CdSnAs2 in Pna21, (010) surface
functional: r²SCAN+rVV10
surface formation energy: 0.61 J/m2